Within GGA-PBEsol, RbBO₂ (rubidium metaborate) (Fd3̄m) (remark: without LO-TO splitting) is found to have a top zone-centre optical mode of 991 cm-1. Within r²SCAN, Ca₂ZnP₂ (Pmmn) (remark: without LO-TO splitting) is found to have a top zone-centre optical mode of 343 cm-1. Within r²SCAN+rVV10, Cs₂Ga₁₈Se₁₉ (P6̄) (remark: without LO-TO splitting) is found to have a top zone-centre optical mode of 309 cm-1. Within r²SCAN+rVV10, ZrTiS₄ (P2/m) (remark: without LO-TO splitting) is found to have a top zone-centre optical mode of 352 cm-1. Within r²SCAN, Rb₃(CO₃)F (R3̄c) (remark: without LO-TO splitting) is found to have a top zone-centre optical mode of 1396 cm-1. Ba(ClO4)2 (Fddd) was studied in r²SCAN (remark: without LO-TO splitting), where its top zone-centre optical mode equals 1177 cm-1. Li₃(CN₂)(OCN) (P3m1) was studied in HSE (remark: without LO-TO splitting), where its top zone-centre optical mode equals 2349 cm-1. Within r²SCAN, GeIBr (Pnma) (remark: without LO-TO splitting) is found to have a top zone-centre optical mode of 182 cm-1. NaLaZrO₄ (Pnma) was studied in r²SCAN (remark: without LO-TO splitting), where its top zone-centre optical mode equals 640 cm-1. CsZnF₃ (cesium zinc trifluoride) (Pm3̄m) was studied in r²SCAN (remark: without LO-TO splitting), where its top zone-centre optical mode equals 297 cm-1. NbP₅O₁₅ (P1) was studied in r²SCAN (remark: without LO-TO splitting), where its top zone-centre optical mode equals 1369 cm-1. Within r²SCAN, KNa2GaO3 (Pnma) (remark: without LO-TO splitting) is found to have a top zone-centre optical mode of 750 cm-1.